Computed values

| Crystal | System | Functional | Remark | Result |
|---|---|---|---|---|
| B diffusion along the (11-23)[1-100] symmetric tilt grain boundary in hcp Ru | - | DFT (r2SCAN) | this method missed its lab check | boron interstitial migration energy in the [1-100] direction 1.25 eV; boron interstitial migration energy in the [11-2-2] direction 1.56 eV |
| second transition state in the aqueous oxidation of the Si-H bond of Si(OSiH3)2(SiH3)-H (a cluster model of silicon's native oxide) by ClO⁻ | 3 further explicit waters, etchant at 1 mol/L, multistep oxidation; at this point: H-O forms, Si-H breaks and O-Cl breaks | B3LYP-D4/C-PCM | - | Si-H bond distance (bond to the leaving group) 1.579 Å; modulus of the imaginary frequency ωi 330 1/cm |
| SiH2Cl2* → SiHCl2* + H* on the Si-terminated NbSi2(10-12) surface with 3.9 N(CH3)2/nm² preadsorbed | in-plane cell area 1.53 nm² | harmonic transition-state theory on optB88-vdW//rev-vdW-DF2 | the same calculation in rev-vdW-DF2 missed its lab check on clean surfaces' barriers; the surface itself rearranges; the layer rearranges into a higher form than its reference, and a lower one may exist; getting through the layer probably has a higher barrier | log10 of the reverse rate coefficient in s⁻¹ per surface site at 300 °C, for unit coverages of the reacting species 10.1; log10 of the reactive sticking probability at 300 °C, assuming no blocking by the layer -2.8 |
| amorphous 3:1:2 indium-gallium-zinc oxide | O atom (bonded to 3 In and 1 Ga; 3.41 Å from the defect) at interstitial H (charge -1; as H on metal; nearest metals Ga at 1.7 Å, In at 1.9 Å, In at 2.3 Å, Zn at 3.2 Å and Ga at 3.5 Å) | DFT (r2SCAN) | not checked against measurements; a learned potential made the glass; usually not the lowest form at this charge; without the cell's charged background, about 0.2 eV higher per unit of positive charge; with the core hole its sign may differ | O 1s binding energy shift in the initial-state approximation, relative to the O mean in the pristine film -0.35 eV; initial-state contribution to the O 1s binding energy shift, referenced to the same atom with no defect present 0.03 eV |